Computed values

amorphous HfO2 with 6.7 × 10¹⁴ F atoms/cm², reaction [C4H9S]* + MoO2Cl2 → Cl* + [C4H9S]MoO2Cl at a full inhibitor layer of butanethiol (bound by BuSH + F* → C4H9S* + HF; 4.2 per nm²), in-plane cell area 1.19 nm² / rev-vdW-DF2//r2SCAN+rVV10 (remark: not checked against measurements; an unconfirmed saddle; one patch of a glass that a learned potential made; the slab has a lower form) / ETS − E(separated reactants): -0.52 eV / energy barrier with respect to the adsorbed state: 0.33 eV
Ru (0001), bare, reaction RuO4 → RuO4* (between the inhibitors) at a full inhibitor layer of 1-hexyne (bound by BuCCH → C6H9* + ½ H2; 6.3 per nm²), less one molecule per cell,, in-plane cell area 1.57 nm², pressure of the gas 10 Pa / transition-state theory on rev-vdW-DF2//r2SCAN+rVV10 (remark: not checked against measurements; from a constrained structure, not a true saddle; the adsorbed precursor is ionized, so this holds only at about one per cell; the top may be a constrained point on the way into the layer; with estimated vibrations) / base-10 logarithm of the per-site net rate in s⁻¹ at 150 °C, assuming no competing reactions: 3.4 / base-10 logarithm of the per-site net rate in s⁻¹ at 250 °C, assuming no competing reactions: 2.3 / base-10 logarithm of the per-site net rate in s⁻¹ at 350 °C, assuming no competing reactions: -0.1